Relaxed structures from a DFT study of these cases:
- the reaction Hf(PEt3)* + PEt3(g) → Hf(PEt3)2* at a top Hf atom (originally bonded to 6 F; already out on the surface, 6.3 Å from its lattice site) on fluorinated monoclinic HfO2(-111), with 18.3 F per nm²
- the reaction Hf(PEt3)2* + 4 F* → Hf vacancy + HfF4(PEt3)2(g) at a top Hf atom (originally bonded to 6 F; already out on the surface, 6.3 Å from its lattice site) on fluorinated monoclinic HfO2(-111), with 18.3 F per nm²
- the reaction Hf* + 4 F* → Hf vacancy + HfF4(g) at a top Hf atom (originally bonded to 6 F; already out on the surface, 6.3 Å from its lattice site) on fluorinated monoclinic HfO2(-111), with 18.3 F per nm²
- the reaction Hf* + 4 F* + 2 PEt3(g) → Hf vacancy + HfF4(PEt3)2(g) at a top Hf atom (originally bonded to 6 F; already out on the surface, 6.3 Å from its lattice site) on fluorinated monoclinic HfO2(-111), with 18.3 F per nm²
- a top Hf atom (originally bonded to 6 F; already out on the surface, 6.3 Å from its lattice site) carrying 1 PEt3 on fluorinated monoclinic HfO2(-111), with 18.3 F per nm²
- a top Hf atom (originally bonded to 6 F; already out on the surface, 6.3 Å from its lattice site) carrying 2 PEt3 on fluorinated monoclinic HfO2(-111), with 18.3 F per nm²

They can include metastable forms and reference structures, such as a clean host or a free molecule. Learned potentials proposed many of the starting structures, and made any amorphous part.

A slab (C12F48H30Hf36O48P2), relaxed in r2SCAN+rVV10 with the first 48 atoms held:
176
Lattice="11.8704 0 0 -4.9449 11.0328 0 0 0 30" pbc="T T F"
F 9.338 1.95 6.002
F 3.736 5.632 6
F -1.868 9.308 6
F 6.496 1.331 6.55
F 0.893 5.012 6.549
F 7.156 8.689 6.55
F 2.478 2.904 6.79
F 8.741 6.584 6.793
F 3.136 10.257 6.793
F -0.059 2.375 6.91
F 6.208 6.051 6.912
F 0.603 9.726 6.913
F 7.902 3.656 7.112
F 2.297 7.333 7.113
F -3.308 11.009 7.113
F 10.588 0.273 7.436
F 4.982 3.952 7.436
F -0.624 7.63 7.437
O 4.238 0.622 7.831
Hf 9.644 2.478 7.787
O -1.368 4.301 7.831
Hf 4.039 6.155 7.787
O 4.898 7.978 7.832
Hf -1.566 9.832 7.787
Hf 6.326 0.195 8.047
Hf 0.721 3.875 8.045
Hf 6.986 7.552 8.046
Hf 3.796 2.488 8.232
Hf -1.809 6.166 8.234
Hf 4.457 9.844 8.233
F 8.348 0.873 8.5
F 2.743 4.551 8.499
F -2.862 8.229 8.502
Hf 0.484 0.349 8.714
Hf 6.749 4.027 8.713
Hf 1.143 7.705 8.713
F 1.806 2.053 8.871
O 5.873 2.157 8.941
F 8.072 5.729 8.873
O 0.267 5.835 8.941
F 2.467 9.407 8.875
O 6.533 9.512 8.942
O -0.677 2.062 9.205
O 5.588 5.74 9.205
O -0.017 9.419 9.206
O 8.494 3.226 9.455
O 2.889 6.904 9.455
O -2.716 10.583 9.456
O 3.79 2.918 10.181
O -1.793 6.537 10.174
O 4.476 10.287 10.16
O 6.57 0.205 10.469
O 0.98 3.851 10.512
O 7.282 7.569 10.474
O 0.224 0.239 10.79
O 6.471 3.948 10.815
O 0.876 7.61 10.821
Hf 5.45 2 11.126
Hf -0.078 5.62 11.097
Hf 6.161 9.332 11.1
O 4.872 7.784 11.195
O 4.184 0.424 11.292
Hf -0.334 2.242 11.308
Hf 5.975 6.005 11.28
Hf 0.372 9.679 11.32
O 9.563 1.693 11.483
Hf 8.503 3.495 11.518
O -1.363 4.046 11.466
O 4.04 5.371 11.525
Hf 2.935 7.155 11.494
Hf -2.685 10.824 11.514
O -1.573 9.049 11.553
Hf 8.322 0.121 11.667
Hf -2.849 7.473 11.693
Hf 2.77 3.8 11.771
O 1.737 1.876 12.04
O 8.038 5.55 11.979
O 2.435 9.238 11.981
O 7.19 1.925 12.297
O 1.676 5.585 12.334
O -3.967 9.277 12.358
O -1.148 6.533 12.589
O 5.106 10.214 12.621
O 4.429 2.877 12.704
O -0.441 1.519 13.328
O 6.022 6.343 13.32
O 0.514 10.085 13.361
O 3.361 7.465 13.519
O 8.556 3.681 13.651
O -2.368 11.006 13.662
O -3.17 7.264 13.817
O 8.074 0.099 13.866
O 2.271 3.579 13.916
F 0.859 7.494 13.886
Hf 1.408 1.682 14.095
Hf 7.699 5.479 14.096
Hf 2.257 9.147 14.081
F -0.015 4.947 14.247
Hf 10.22 0.048 14.444
F 6.267 3.818 14.405
Hf 7.681 2.064 14.508
Hf -1.141 6.766 14.548
F 5.527 1.4 14.585
F 6.347 8.681 14.554
Hf 1.906 5.673 14.681
Hf -3.395 9.152 14.686
Hf 4.267 3.348 14.781
O 3.96 5.311 14.805
O -1.353 8.728 14.813
F -4.533 10.883 14.862
Hf 4.876 7.142 14.983
F 4.096 9.295 15.144
Hf -0.644 10.669 15.087
O 9.516 1.706 15.296
F 3.146 1.681 15.382
F 9.38 5.515 15.436
F 6.601 6.02 15.702
F 2.627 7.337 15.748
F 1.136 9.588 15.7
F 0.359 2.166 15.842
F 0.236 6.559 16.003
F -2.484 10.425 16.1
F 7.176 2.316 16.322
F 1.89 4.574 16.259
F 8.191 8.166 16.292
F 5.609 10.87 16.474
F 4.7 3.346 16.634
F 4.754 0.236 16.847
F 4.944 7.473 16.858
Hf 10.615 1.899 17.248
H 7.069 0.11 17.31
H 3.319 9.847 17.432
F 9.467 3.393 17.596
H -1.67 5.723 17.961
H 0.871 5.799 18
C 2.683 10.523 18.011
H 2.325 1.347 18.086
H 2.637 3.841 18.219
H 1.136 9.053 18.257
F -0.157 0.903 18.49
H 6.032 1.942 18.61
H 7.183 3.263 18.616
H 6.08 9.608 18.732
P 0.349 3.627 18.819
C -1.109 6.053 18.834
H -1.059 7.144 18.817
P 8.77 0.613 18.884
C 0.294 5.458 18.857
C 1.716 9.731 18.885
C 2.58 1.842 19.022
C 2.143 3.302 19.028
H 4.62 8.672 19.021
H 3.663 1.787 19.133
C 6.694 2.526 19.25
H 1.01 10.388 19.394
C 5.346 9.336 19.489
H 2.24 9.13 19.63
H -1.689 5.764 19.714
H 2.117 1.27 19.828
H 0.842 5.777 19.751
C 7.709 1.645 19.971
H 6.078 3.054 19.981
H 2.446 3.796 19.958
C 4.684 10.569 20.098
H 10.389 3.288 20.329
H 5.859 8.768 20.267
C -0.399 3.162 20.443
H 10.372 0.162 20.598
H -0.22 2.091 20.555
H 8.387 2.249 20.582
H 7.209 0.954 20.658
H 3.946 10.282 20.853
H -0.144 4.984 21.614
C 0.09 3.921 21.672
H 1.168 3.819 21.805
H -0.389 3.528 22.571

A slab (C12F48H30Hf36O48P2), relaxed in r2SCAN+rVV10 with the first 48 atoms held:
176
Lattice="11.8704 0 0 -4.9449 11.0328 0 0 0 30" pbc="T T F"
F 9.338 1.95 6.002
F 3.736 5.632 6
F -1.868 9.308 6
F 6.496 1.331 6.55
F 0.893 5.012 6.549
F 7.156 8.689 6.55
F 2.478 2.904 6.79
F 8.741 6.584 6.793
F 3.136 10.257 6.793
F -0.059 2.375 6.91
F 6.208 6.051 6.912
F 0.603 9.726 6.913
F 7.902 3.656 7.112
F 2.297 7.333 7.113
F -3.308 11.009 7.113
F 10.588 0.273 7.436
F 4.982 3.952 7.436
F -0.624 7.63 7.437
O 4.238 0.622 7.831
Hf 9.644 2.478 7.787
O -1.368 4.301 7.831
Hf 4.039 6.155 7.787
O 4.898 7.978 7.832
Hf -1.566 9.832 7.787
Hf 6.326 0.195 8.047
Hf 0.721 3.875 8.045
Hf 6.986 7.552 8.046
Hf 3.796 2.488 8.232
Hf -1.809 6.166 8.234
Hf 4.457 9.844 8.233
F 8.348 0.873 8.5
F 2.743 4.551 8.499
F -2.862 8.229 8.502
Hf 0.484 0.349 8.714
Hf 6.749 4.027 8.713
Hf 1.143 7.705 8.713
F 1.806 2.053 8.871
O 5.873 2.157 8.941
F 8.072 5.729 8.873
O 0.267 5.835 8.941
F 2.467 9.407 8.875
O 6.533 9.512 8.942
O -0.677 2.062 9.205
O 5.588 5.74 9.205
O -0.017 9.419 9.206
O 8.494 3.226 9.455
O 2.889 6.904 9.455
O -2.716 10.583 9.456
O 3.79 2.917 10.182
O -1.793 6.538 10.173
O 4.476 10.287 10.161
O 6.571 0.204 10.47
O 0.979 3.851 10.512
O 7.282 7.57 10.474
O 0.225 0.24 10.79
O 6.471 3.947 10.815
O 0.877 7.611 10.822
Hf 5.45 2 11.126
Hf -0.078 5.62 11.096
Hf 6.161 9.333 11.101
O 4.872 7.784 11.197
O 4.184 0.425 11.293
Hf -0.334 2.242 11.307
Hf 5.976 6.005 11.279
Hf 0.373 9.679 11.322
O 9.562 1.693 11.483
Hf 8.503 3.494 11.518
O -1.364 4.046 11.464
O 4.039 5.371 11.523
Hf 2.935 7.155 11.493
Hf -2.685 10.825 11.514
O -1.572 9.049 11.553
Hf 8.321 0.12 11.668
Hf -2.848 7.473 11.692
Hf 2.771 3.8 11.771
O 1.737 1.877 12.041
O 8.038 5.55 11.977
O 2.438 9.236 11.984
O 7.189 1.924 12.298
O 1.676 5.585 12.333
O -3.966 9.278 12.357
O -1.149 6.532 12.587
O 5.107 10.216 12.622
O 4.431 2.881 12.705
O -0.44 1.521 13.327
O 6.021 6.338 13.319
O 0.516 10.086 13.362
O 3.356 7.455 13.521
O 8.552 3.682 13.649
O -2.368 11.007 13.662
O -3.17 7.264 13.815
O 8.074 0.099 13.87
O 2.272 3.581 13.917
F 0.857 7.496 13.881
Hf 1.409 1.684 14.095
Hf 7.7 5.479 14.095
Hf 2.258 9.144 14.085
F -0.012 4.951 14.246
Hf 10.221 0.059 14.441
F 6.268 3.817 14.418
Hf 7.676 2.063 14.508
Hf -1.141 6.767 14.547
F 5.521 1.4 14.581
F 6.354 8.673 14.553
Hf 1.91 5.68 14.675
Hf -3.394 9.153 14.685
Hf 4.265 3.349 14.784
O 3.961 5.313 14.812
O -1.353 8.729 14.809
F -4.534 10.882 14.861
Hf 4.88 7.144 14.982
F 4.104 9.292 15.136
Hf -0.644 10.67 15.087
O 9.515 1.716 15.293
F 3.143 1.683 15.384
F 9.381 5.513 15.434
F 6.604 6.025 15.702
F 2.619 7.352 15.745
F 1.134 9.589 15.701
F 0.356 2.168 15.841
F 0.235 6.567 16.001
F -2.483 10.426 16.1
F 7.171 2.291 16.327
F 1.89 4.585 16.258
F 8.197 8.166 16.292
F 5.605 10.878 16.471
F 4.698 3.344 16.637
F 4.754 0.238 16.847
F 4.939 7.469 16.858
Hf 10.608 1.91 17.244
H 7.078 0.088 17.302
H 3.338 9.836 17.431
F 9.452 3.396 17.598
H -1.677 5.737 17.916
H 2.331 1.408 18.033
H 0.862 5.821 18.003
C 2.695 10.507 18.007
H 2.627 3.898 18.249
H 1.168 9.016 18.251
F -0.161 0.921 18.488
H 6.028 1.932 18.602
H 7.176 3.255 18.626
H 6.085 9.618 18.715
P 0.333 3.648 18.81
C 0.271 5.478 18.85
C -1.135 6.068 18.801
H -1.088 7.159 18.788
P 8.77 0.609 18.881
C 1.732 9.709 18.878
C 2.574 1.874 18.987
C 2.127 3.33 19.035
H 4.641 8.667 19.031
H 3.657 1.822 19.106
C 6.686 2.511 19.251
H 1.01 10.36 19.374
C 5.365 9.344 19.484
H 2.257 9.123 19.635
H -1.732 5.773 19.668
H 2.107 1.273 19.77
H 0.801 5.798 19.753
C 7.698 1.627 19.97
H 6.064 3.032 19.983
H 2.415 3.796 19.984
C 4.697 10.573 20.093
H 10.363 3.253 20.301
H 5.897 8.788 20.259
C -0.422 3.177 20.431
H 10.382 0.173 20.588
H 7.196 0.927 20.646
H -0.198 2.116 20.561
H 8.37 2.226 20.592
H 3.964 10.282 20.853
H -0.281 5.023 21.583
C 0.014 3.976 21.654
H 1.096 3.939 21.795
H -0.446 3.565 22.555

A slab (C12F48H30Hf36O48P2), relaxed in r2SCAN+rVV10 with the first 48 atoms held:
176
Lattice="11.8704 0 0 -4.9449 11.0328 0 0 0 30" pbc="T T F"
F 9.338 1.95 6.002
F 3.736 5.632 6
F -1.868 9.308 6
F 6.496 1.331 6.55
F 0.893 5.012 6.549
F 7.156 8.689 6.55
F 2.478 2.904 6.79
F 8.741 6.584 6.793
F 3.136 10.257 6.793
F -0.059 2.375 6.91
F 6.208 6.051 6.912
F 0.603 9.726 6.913
F 7.902 3.656 7.112
F 2.297 7.333 7.113
F -3.308 11.009 7.113
F 10.588 0.273 7.436
F 4.982 3.952 7.436
F -0.624 7.63 7.437
O 4.238 0.622 7.831
Hf 9.644 2.478 7.787
O -1.368 4.301 7.831
Hf 4.039 6.155 7.787
O 4.898 7.978 7.832
Hf -1.566 9.832 7.787
Hf 6.326 0.195 8.047
Hf 0.721 3.875 8.045
Hf 6.986 7.552 8.046
Hf 3.796 2.488 8.232
Hf -1.809 6.166 8.234
Hf 4.457 9.844 8.233
F 8.348 0.873 8.5
F 2.743 4.551 8.499
F -2.862 8.229 8.502
Hf 0.484 0.349 8.714
Hf 6.749 4.027 8.713
Hf 1.143 7.705 8.713
F 1.806 2.053 8.871
O 5.873 2.157 8.941
F 8.072 5.729 8.873
O 0.267 5.835 8.941
F 2.467 9.407 8.875
O 6.533 9.512 8.942
O -0.677 2.062 9.205
O 5.588 5.74 9.205
O -0.017 9.419 9.206
O 8.494 3.226 9.455
O 2.889 6.904 9.455
O -2.716 10.583 9.456
O 3.79 2.918 10.181
O -1.793 6.537 10.173
O 4.476 10.287 10.16
O 6.57 0.205 10.469
O 0.98 3.85 10.512
O 7.282 7.569 10.474
O 0.225 0.24 10.79
O 6.471 3.948 10.815
O 0.876 7.61 10.821
Hf 5.45 2 11.125
Hf -0.077 5.619 11.096
Hf 6.161 9.332 11.101
O 4.872 7.784 11.193
O 4.183 0.424 11.291
Hf -0.334 2.242 11.309
Hf 5.975 6.005 11.28
Hf 0.372 9.679 11.319
O 9.563 1.693 11.482
Hf 8.503 3.495 11.517
O -1.363 4.046 11.465
O 4.04 5.371 11.526
Hf 2.935 7.155 11.494
Hf -2.686 10.824 11.514
O -1.574 9.049 11.553
Hf 8.322 0.122 11.667
Hf -2.849 7.473 11.692
Hf 2.769 3.8 11.771
O 1.736 1.877 12.041
O 8.038 5.549 11.979
O 2.434 9.238 11.979
O 7.19 1.925 12.297
O 1.677 5.585 12.334
O -3.968 9.276 12.358
O -1.148 6.533 12.588
O 5.107 10.215 12.623
O 4.427 2.876 12.703
O -0.443 1.522 13.33
O 6.023 6.344 13.319
O 0.514 10.085 13.359
O 3.368 7.473 13.516
O 8.559 3.68 13.651
O -2.37 11.004 13.66
O -3.169 7.263 13.816
O 8.073 0.098 13.865
O 2.269 3.579 13.919
F 0.862 7.492 13.885
Hf 1.405 1.681 14.096
Hf 7.7 5.478 14.096
Hf 2.259 9.148 14.079
F -0.017 4.945 14.246
Hf 10.219 0.046 14.45
F 6.266 3.819 14.394
Hf 7.682 2.064 14.507
Hf -1.14 6.766 14.546
F 5.532 1.399 14.583
F 6.346 8.682 14.557
Hf 1.902 5.666 14.688
Hf -3.395 9.152 14.685
Hf 4.269 3.348 14.778
O 3.956 5.311 14.802
O -1.353 8.728 14.81
F -4.533 10.882 14.86
Hf 4.875 7.141 14.983
Hf -0.644 10.669 15.082
F 4.095 9.299 15.151
O 9.513 1.7 15.304
F 3.152 1.678 15.372
F 9.381 5.515 15.434
F 6.6 6.017 15.701
F 2.629 7.333 15.747
F 1.133 9.582 15.696
F 0.356 2.161 15.848
F 0.239 6.556 16.001
F -2.483 10.426 16.098
F 7.175 2.332 16.319
F 1.887 4.568 16.267
F 8.192 8.165 16.29
F 5.621 10.873 16.484
F 4.703 3.352 16.629
F 4.757 0.237 16.841
F 4.944 7.472 16.858
H 7.062 0.111 17.292
Hf 10.615 1.897 17.262
H 3.315 9.851 17.416
F 9.459 3.386 17.6
H 2.341 1.594 17.799
H -1.696 5.723 17.886
H 0.835 5.825 18.015
C 2.673 10.522 17.994
H 1.127 9.047 18.221
H 2.597 4.051 18.339
F -0.165 0.919 18.526
H 6.027 1.953 18.575
H 7.178 3.273 18.619
C 2.634 1.948 18.786
H 3.723 1.939 18.817
P 0.321 3.641 18.834
C -1.174 6.051 18.784
H -1.136 7.142 18.781
H 6.095 9.634 18.778
P 8.751 0.609 18.882
C 0.236 5.474 18.852
C 1.703 9.722 18.856
C 2.125 3.362 19.042
H 4.637 8.679 19
C 6.677 2.528 19.234
H 0.992 10.373 19.367
H 2.253 1.23 19.51
C 5.338 9.344 19.504
H -1.784 5.744 19.636
H 2.223 9.116 19.6
H 0.744 5.794 19.77
C 7.677 1.637 19.961
H 6.047 3.047 19.96
H 2.394 3.707 20.047
C 4.641 10.56 20.106
H 10.392 2.987 20.317
H 5.83 8.77 20.292
C -0.43 3.25 20.49
H 10.3 0.157 20.64
H 7.164 0.941 20.633
H 8.346 2.233 20.591
H 0.311 1.226 20.781
H 3.881 10.254 20.832
H -0.449 4.191 21.05
C 0.258 2.17 21.318
H 1.274 2.461 21.585
H -0.291 2.007 22.249

A slab (C12F48H30Hf36O48P2), relaxed in r2SCAN+rVV10 with the first 48 atoms held:
176
Lattice="11.8704 0 0 -4.9449 11.0328 0 0 0 30" pbc="T T F"
F 9.338 1.95 6.002
F 3.736 5.632 6
F -1.868 9.308 6
F 6.496 1.331 6.55
F 0.893 5.012 6.549
F 7.156 8.689 6.55
F 2.478 2.904 6.79
F 8.741 6.584 6.793
F 3.136 10.257 6.793
F -0.059 2.375 6.91
F 6.208 6.051 6.912
F 0.603 9.726 6.913
F 7.902 3.656 7.112
F 2.297 7.333 7.113
F -3.308 11.009 7.113
F 10.588 0.273 7.436
F 4.982 3.952 7.436
F -0.624 7.63 7.437
O 4.238 0.622 7.831
Hf 9.644 2.478 7.787
O -1.368 4.301 7.831
Hf 4.039 6.155 7.787
O 4.898 7.978 7.832
Hf -1.566 9.832 7.787
Hf 6.326 0.195 8.047
Hf 0.721 3.875 8.045
Hf 6.986 7.552 8.046
Hf 3.796 2.488 8.232
Hf -1.809 6.166 8.234
Hf 4.457 9.844 8.233
F 8.348 0.873 8.5
F 2.743 4.551 8.499
F -2.862 8.229 8.502
Hf 0.484 0.349 8.714
Hf 6.749 4.027 8.713
Hf 1.143 7.705 8.713
F 1.806 2.053 8.871
O 5.873 2.157 8.941
F 8.072 5.729 8.873
O 0.267 5.835 8.941
F 2.467 9.407 8.875
O 6.533 9.512 8.942
O -0.677 2.062 9.205
O 5.588 5.74 9.205
O -0.017 9.419 9.206
O 8.494 3.226 9.455
O 2.889 6.904 9.455
O -2.716 10.583 9.456
O 3.812 2.93 10.177
O -1.788 6.563 10.17
O 4.47 10.271 10.17
O 6.59 0.209 10.471
O 1.004 3.877 10.528
O 7.271 7.562 10.472
O 0.219 0.242 10.812
O 6.478 3.939 10.821
O 0.877 7.605 10.822
Hf 5.475 1.989 11.116
Hf -0.081 5.637 11.104
Hf 6.162 9.336 11.099
O 4.872 7.788 11.231
O 4.197 0.417 11.258
Hf -0.294 2.291 11.316
Hf 5.976 6 11.291
Hf 0.364 9.679 11.297
O -1.387 4.087 11.362
O 9.582 1.692 11.485
Hf 8.525 3.483 11.512
O 4.041 5.371 11.539
Hf 2.937 7.154 11.509
O -1.579 9.038 11.546
Hf -2.679 10.828 11.503
Hf 8.344 0.126 11.684
Hf -2.853 7.465 11.692
Hf 2.778 3.788 11.765
O 1.82 1.839 11.976
O 8.027 5.536 11.998
O 2.402 9.237 11.983
O 7.211 1.902 12.327
O 1.679 5.59 12.365
O -3.985 9.244 12.357
O -1.167 6.536 12.608
O 5.126 10.261 12.65
O 4.445 2.835 12.695
O -0.348 2.11 13.301
O 6.005 6.321 13.346
O 0.431 10.051 13.36
O 3.367 7.526 13.558
O -2.387 10.977 13.629
O 8.62 3.659 13.673
O -3.209 7.264 13.826
O 8.014 0.006 13.889
O 2.291 3.561 13.904
F 0.823 7.455 13.935
Hf 1.372 1.719 14.056
Hf 7.695 5.449 14.107
Hf 2.141 9.13 14.072
F 6.29 3.781 14.314
F -0.083 4.945 14.264
F -4.738 10.911 14.395
Hf 7.781 2.038 14.522
Hf -1.189 6.781 14.573
F 6.14 8.7 14.568
Hf -3.493 9.186 14.613
Hf 5.066 10.7 14.62
F 5.615 1.357 14.673
Hf 4.318 3.287 14.74
Hf 1.839 5.574 14.709
O 3.918 5.23 14.794
O -1.454 8.745 14.881
Hf 4.81 7.017 15.024
Hf -0.738 10.665 15.065
F 3.197 1.655 15.326
O 9.566 1.453 15.352
F 3.853 9.242 15.41
F 9.34 5.536 15.473
F 6.563 5.926 15.715
F 1.062 9.579 15.714
F 2.618 7.13 15.816
F 0.473 1.929 15.936
F 0.164 6.55 16.042
F -2.736 10.53 16
F 7.992 8.236 16.222
F 7.325 2.531 16.295
F 1.761 4.449 16.262
F 5.86 10.641 16.515
F 4.764 3.31 16.598
F 4.555 0.126 16.878
F 4.95 7.419 16.882
Hf 10.782 1.65 17.33
H 6.884 0.321 17.393
H 2.926 9.9 17.533
F 9.761 3.255 17.581
H -0.146 5.281 17.774
H 2.752 3.377 17.96
C 2.432 10.689 18.105
H 2.353 0.908 18.328
H 2.246 5.83 18.353
H 0.672 9.517 18.478
H 7.469 3.444 18.551
F -0.205 0.597 18.689
H 6.16 2.285 18.662
C 0.243 5.095 18.772
H 5.697 9.329 18.763
P 8.713 0.613 18.899
C 2.355 3.011 18.905
P 0.545 3.285 18.872
H 1.117 7.057 18.902
C 1.425 6.02 19.044
H 3.839 1.466 19.075
C 2.752 1.552 19.111
H 4.136 8.595 19.103
C 1.401 10.087 19.053
C 6.922 2.807 19.242
H -0.584 5.296 19.461
C 4.952 9.17 19.542
H 0.85 10.861 19.589
H 2.782 3.647 19.686
H 1.863 9.418 19.781
C 7.853 1.839 19.965
H 6.413 3.442 19.969
H 2.405 1.163 20.071
H 1.809 5.918 20.061
C 4.467 10.487 20.138
H 5.408 8.552 20.318
H 8.635 2.385 20.503
C 0.008 2.86 20.583
H -1.081 2.978 20.595
H 5.293 11.015 20.621
H 7.308 1.261 20.719
H 0.205 1.795 20.714
H 3.7 10.316 20.9
H 0.411 4.742 21.604
H 1.721 3.566 21.722
C 0.637 3.68 21.704
H 0.256 3.352 22.674

A slab (C12F48H30Hf36O48P2), relaxed in r2SCAN+rVV10 with the first 48 atoms held:
176
Lattice="11.8704 0 0 -4.9449 11.0328 0 0 0 30" pbc="T T F"
F 9.338 1.95 6.002
F 3.736 5.632 6
F -1.868 9.308 6
F 6.496 1.331 6.55
F 0.893 5.012 6.549
F 7.156 8.689 6.55
F 2.478 2.904 6.79
F 8.741 6.584 6.793
F 3.136 10.257 6.793
F -0.059 2.375 6.91
F 6.208 6.051 6.912
F 0.603 9.726 6.913
F 7.902 3.656 7.112
F 2.297 7.333 7.113
F -3.308 11.009 7.113
F 10.588 0.273 7.436
F 4.982 3.952 7.436
F -0.624 7.63 7.437
O 4.238 0.622 7.831
Hf 9.644 2.478 7.787
O -1.368 4.301 7.831
Hf 4.039 6.155 7.787
O 4.898 7.978 7.832
Hf -1.566 9.832 7.787
Hf 6.326 0.195 8.047
Hf 0.721 3.875 8.045
Hf 6.986 7.552 8.046
Hf 3.796 2.488 8.232
Hf -1.809 6.166 8.234
Hf 4.457 9.844 8.233
F 8.348 0.873 8.5
F 2.743 4.551 8.499
F -2.862 8.229 8.502
Hf 0.484 0.349 8.714
Hf 6.749 4.027 8.713
Hf 1.143 7.705 8.713
F 1.806 2.053 8.871
O 5.873 2.157 8.941
F 8.072 5.729 8.873
O 0.267 5.835 8.941
F 2.467 9.407 8.875
O 6.533 9.512 8.942
O -0.677 2.062 9.205
O 5.588 5.74 9.205
O -0.017 9.419 9.206
O 8.494 3.226 9.455
O 2.889 6.904 9.455
O -2.716 10.583 9.456
O 3.792 2.912 10.182
O -1.795 6.568 10.182
O 4.485 10.297 10.162
O 6.595 0.198 10.475
O 1.008 3.872 10.522
O 7.269 7.557 10.491
O 0.208 0.256 10.805
O 6.48 3.948 10.812
O 0.879 7.613 10.824
Hf 5.471 1.995 11.104
Hf -0.097 5.659 11.137
Hf 6.16 9.317 11.082
O 4.853 7.781 11.216
O 4.201 0.417 11.252
Hf -0.265 2.309 11.254
O -1.378 4.084 11.306
Hf 5.968 5.997 11.287
Hf 0.361 9.677 11.298
Hf 8.543 3.502 11.518
O 4.024 5.36 11.544
Hf 2.923 7.136 11.497
O -1.579 9.042 11.54
Hf -2.677 10.852 11.501
O 9.662 1.691 11.609
Hf 8.356 0.128 11.691
Hf -2.827 7.455 11.745
Hf 2.773 3.769 11.812
O 1.741 1.836 12.046
O 8.01 5.538 12.012
O 2.426 9.233 11.988
O 7.232 1.911 12.272
O -3.965 9.264 12.316
O 1.647 5.591 12.364
O 5.08 10.169 12.63
O 4.469 2.826 12.684
O -1.147 6.542 12.671
F -0.215 2.585 13.335
O 5.959 6.348 13.333
O 0.431 9.981 13.365
O 8.722 3.661 13.613
O 3.28 7.419 13.578
O -2.294 10.943 13.596
O 8.048 0.045 13.887
O 2.381 3.623 13.94
O -3.251 7.322 13.882
Hf 7.644 5.381 14.098
Hf 2.157 9.161 14.061
O 0.174 0.056 14.199
Hf 1.451 1.659 14.235
F 0.832 7.451 14.276
Hf 7.693 2.114 14.438
O 6.43 3.764 14.48
F -0.024 5.11 14.526
F 6.199 8.71 14.45
Hf -3.524 9.359 14.46
F 5.661 1.296 14.649
Hf 5.198 10.708 14.557
Hf 1.983 5.58 14.703
Hf -1.264 6.825 14.726
Hf 4.497 3.323 14.756
F 9.75 1.597 14.92
O 4.06 5.25 14.914
O -1.538 8.821 14.948
Hf 4.829 7.077 14.971
Hf -0.699 10.653 15.108
F 3.323 1.638 15.227
F 3.924 9.195 15.272
F 9.221 5.496 15.488
F 6.589 6.143 15.729
F 1.177 9.737 15.727
F 0.697 2.236 15.885
F 2.817 7.109 15.928
F -2.869 10.731 15.906
F 7.656 2.055 16.346
F 7.818 8.558 16.314
F 1.797 4.738 16.389
F -0.42 6.804 16.459
F 5.826 10.361 16.513
F 4.776 3.154 16.648
F 5.236 7.86 16.834
F -0.524 11.022 16.962
H 10.938 1.951 17.46
H 1.982 1.192 17.6
H 7.59 4.934 17.552
H 4.921 5.28 17.753
Hf 6.631 9 18.032
H -2.435 6.58 18.23
H -1.941 4.899 18.386
H 9.1 0.495 18.491
C 10.847 1.802 18.537
H 8.726 2.207 18.567
C 7.797 5.188 18.594
C 1.855 1.204 18.679
H 1.507 3.347 18.728
C 4.972 5.511 18.82
C 9.238 5.653 18.768
H 3.614 7.213 18.796
C 9.415 1.444 18.928
P 0.194 0.519 19.01
H -0.717 2.74 19.01
H 3.173 2.866 18.998
H 2.833 5.65 19.018
F -3.572 8.824 18.974
H 2.566 0.467 19.063
P 6.535 6.427 19.071
C 2.136 2.602 19.218
H 7.597 4.278 19.169
H 5.068 4.538 19.312
C 3.713 6.24 19.277
F 5.212 9.183 19.308
H -2.391 5.829 19.819
H 9.3 1.361 20.01
H 1.986 2.674 20.298
H 3.711 6.401 20.357
C 0.043 0.478 20.842
C 6.717 6.63 20.884
H 7.655 7.173 21.034
H 6.021 11.01 21.058
H -0.056 1.513 21.189
H 5.919 7.313 21.188
H -3.614 9.792 21.189
H 2.135 0.306 21.414
H 7.518 4.687 21.453
H 5.761 4.793 21.559
C -3.752 10.809 21.557
C 6.688 5.347 21.709
H -3.948 10.762 22.629
H 6.767 5.578 22.772
